HI adsorbed on the hydrogen-terminated Si0.5Ge0.5(100) surface with a (2×1) dimer reconstruction and a single H on each dimer atom (coverage 0.82 per nm², intact) was studied in RPBE-D3//r2SCAN+rVV10 (remark: not checked against measurements; one random arrangement of the alloy), where its E_ads (negative for stable adsorption) equals -0.22 eV.

SiMe3(NMe2) adsorbed on hydroxylated wurtzite ZnO(10-10), with 3.0 terminal OH, 3.0 bridging OH and 3.0 H2O per nm² (coverage 0.75 per nm², intact) was studied in rev-vdW-DF2//r2SCAN+rVV10 (remark: not checked against measurements), where its E_ads (negative for stable adsorption) equals -0.67 eV.

Within rev-vdW-DF2, O2 adsorbed on Si-terminated HfSi(210) (axes b < c < a) (remark: this method missed its lab check; some starts fell apart, so it may be short-lived) is found to have an adsorption energy (negative values indicate binding) of -2.86 eV and a ΔE_form (ref. H2O(g) and H2(g)) of 1.99 eV.

Within RPBE, CH3Cl adsorbate on the clean (111) surface of copper (coverage 1.14 per nm², intact) (remark: the same calculation in r2SCAN+rVV10 missed its lab check) is found to have an E_ads (negative for stable adsorption) of -0.02 eV.

tBuNH2 adsorbed on Si(100)-(2×1), with one OH and one H on each dimer, and every OH on the same side of the row (coverage 0.85 per nm², intact) was studied in rev-vdW-DF2//r2SCAN+rVV10 (remark: not checked against measurements), where its E_ads (negative for stable adsorption) equals -0.91 eV.

H2O2 adsorbed on α-cristobalite SiO2(101) with 4.9 × 10¹⁴ single silanols per cm² (coverage 0.61 per nm², intact) was studied in rev-vdW-DF2//r2SCAN+rVV10 (remark: the same calculation in r2SCAN+rVV10 missed its lab check), where its E_ads (negative for stable adsorption) equals -0.71 eV.

Within vdW-DF2, aniline adsorbed on bare Al(111) (coverage 0.91 per nm², intact) (remark: the same calculation in r2SCAN+rVV10 missed its lab check) is found to have an E_ads (negative for stable adsorption) of -0.61 eV.

Al(CH3CH(CH2)CH3)2(Me-amd) adsorbed on Al-terminated θ-CuAl2(001) (Me-amd: N,N'-dimethylacetamidinate) was studied in RPBE//rev-vdW-DF2 (remark: the same calculation in rev-vdW-DF2 missed its lab check), where its adsorption energy (negative values indicate binding) equals 0.12 eV and its formation energy w.r.t. Al(s) + CH4(g) + NH3(g) + H2(g) equals 10.95 eV.

Within vdW-DF2, RuCpEt(CO)2 adsorbed on bare Mo(110) (coverage 0.89 per nm², intact) (remark: the same calculation in r2SCAN+rVV10 missed its lab check) is found to have an E_ads (negative for stable adsorption) of -1.84 eV.

Within rev-vdW-DF2, HNMe2 adsorbed on bare Pd(111) (coverage 0.95 per nm², intact) (remark: the same calculation in r2SCAN+rVV10 missed its lab check) is found to have an E_ads (negative for stable adsorption) of -1.27 eV.

bare m-ZrO2(-111) with adsorbed Cl2 (coverage 0.75 per nm², intact) was studied in HSE06-D3//r2SCAN+rVV10 (remark: not checked against measurements; at best metastable, as a reacted form is lower in r2SCAN+rVV10), where its E_ads (negative for stable adsorption) equals -0.68 eV.

Within r2SCAN+rVV10//rev-vdW-DF2, SiCl4 adsorbate on CoSi2(111), Si-terminated (remark: the same calculation in rev-vdW-DF2 missed its lab check) is found to have an adsorption energy (negative values indicate binding) of -0.42 eV and a formation energy taking HCl(g), SiH4(g) and H2(g) as reference states of -3.74 eV.